Computed values

amorphous Ga2O3, O atom (bonded to 3 Ga; 3.97 Å from the defect) at interstitial H (charge -1; as a hydroxyl; nearest metals Ga at 2.4 Å, Ga at 2.7 Å, Ga at 3.6 Å, Ga at 3.7 Å and Ga at 3.7 Å) by DFT-r2SCAN (remark: such values missed their lab check; a learned potential made the glass; metals trap two of the electrons, and in HSE06 such forms are almost never as stable as charge +1) → nuclear quadrupole coupling constant C_Q of ¹⁷O 5.06 MHz, EFG tensor asymmetry 0.46
amorphous SiO2 with 4.1 OH per nm², reaction Mo(CO)6 → Mo(CO)5* + CO at a full inhibitor layer of trimethoxy(phenyl)silane (bound by SiPh(OMe)3 + H* → SiC8H11O2* + CH4O; 2.1 per nm²), less one molecule per cell,, 1.45 nm² cell, gas at 10 Pa by transition-state theory on optB88-vdW//r2SCAN+rVV10 (remark: not checked against measurements; one patch of a glass that a learned potential made; the reference layer relaxed to a lower form; the slab has a lower form; with estimated vibrations) → Arrhenius activation energy of the reaction from the adsorbed state at 250 °C 1.22 eV, decadic logarithm of the rate coefficient in s⁻¹ for reaction out of the adsorbed state at 250 °C 0.5, log k_b (base 10, backward reaction, s⁻¹) at 250 °C 8.1, log10[k_des(product) (s⁻¹)] at 250 °C 12.8, log10 of the reactive uptake coefficient at 250 °C -7.8
gas-phase reaction CoCp(CO)2 + H2O → Co(OH)(CO)2 + CpH by CCSD(T)//PBE0-D3(BJ) (remark: not checked against measurements; the saddle lies below the separated products; a large T1 diagnostic; the products need a change of spin; the barrier from the reactants' complex may be much higher) → one-step enthalpic barrier at 298 K, measured from the isolated reactants 179.3 kJ mol⁻¹
pristine W(110), surface W atom (bonded to 10 W, and to O of the adsorbate; 0.1 Å above the adsorbate-free surface's top heavy atom) beside intact adsorbed EtOH, areal coverage of 0.88 per square nanometer by RPBE ΔSCF on r2SCAN+rVV10 geometries (remark: its lab check passed, but had no case like this) → binding energy E_b of the tungsten 4f7/2 level with respect to the Fermi energy after calibration to one experimental line 31.44 eV, W 4f7/2 chemical shift referenced to the substrate's own W 4f7/2 line 0.05 eV